PBEsol predicts that the (010) surface of HoH2O2Cl (space group P21/m) (5.4 Å film) has a maximum atom-resolved spin moment of 3.855 Bohr magnetons.

PBEsol predicts that Ag2HgGeS2Se2 (space group Fmm2) (remark: without LO-TO splitting) has a maximum zone-center phonon frequency (no LO-TO splitting) of 337 cm⁻¹.

PET-OMat-S (machine-learned potential) gives a neutral Au-on-Ca antisite in CaAu2GaGe (space group P4/nmm) (30-atom cell, from the pure elements) a formation energy of 3.04 eV.

rev-vdW-DF2 gives a (110) film of CaY2Ru (about 10 Å thick (on the ordered crystal's own axes), with Ba for the outermost Ca) a WF of 2.86 eV.

r2SCAN gives GaAl6N3P4 (space group R3m) a lattice parameter a of 3.545 Å and a lattice parameter c of 61.80 Å.

HSE06 predicts that a slab model of the (100) surface of Ta6Ru5Rh (~12 Å thick ({110} of the parent tetragonal lattice), outermost Ru replaced by Co) has a density of electronic states g(E) within roughly 0.2 eV on either side of the Fermi level of 0.562 states/eV per atom.

r2SCAN gives the (100) FeCoSn4 surface (space group I422) (9.5-Å-thick slab) (remark: doubtful) a surface energy σ of 0.73 J m⁻².

optB88-vdW gives Zr2Ti2Se5Te3 (space group P1) a density of electronic states g(E) within roughly 0.4 eV on either side of the Fermi level of 0.395 states/eV per atom.

HSE06 gives the (010) surface of GaAl4P4As (space group Cm) (5.8 Å film) an E_vac − E_VBM of 6.01 eV.

rVV10 predicts that Se_{Pt}^{0} (site 3 of 5) in ordered PtSe1.8Te0.2 (space group P3m1) (cell size N_atoms = 60) has a density of electronic states g(E) within roughly 0.4 eV on either side of the Fermi level of 0.311 states/eV per atom.

r2SCAN gives the (100) Sr2Ag2Ga surface (space group C2/c) (5.0-Å-thick slab) a density of electronic states g(E) within roughly 0.2 eV on either side of the Fermi level of 0.694 states/eV per atom.

PBEsol+DMFT predicts that Fe13Ge3 (space group Pm-3m) has a max. long-lived d moment (PM state) of 2.423 Bohr magnetons and an instantaneous d-shell moment (maximum over sites) of 2.653 Bohr magnetons.

r2SCAN predicts that Nb_{Al}^{0} (next to 8 Al, 3 Nb and 1 W) in TiNb2WAl12 (space group Cmm2) (48-atom cell, chemical potentials of the pure elements) has a formation energy of 1.38 eV.

HSE06 predicts that BaSr7Pb2Te10 (space group Amm2) has an average distance from Ba to its 6 nearest neighbors of 3.389 Å.

r2SCAN predicts that the (111) HoIn3 surface (space group Pm-3m) (5.3-Å-thick slab) has a theoretical bandgap of 0.00 eV.

LDA predicts that the (100) Mo2Sb3 surface (space group C2/m) (11.8-Å-thick slab) (remark: doubtful: it includes the strain energy of another functional's geometry) has a surface energy σ of 0.87 J m⁻².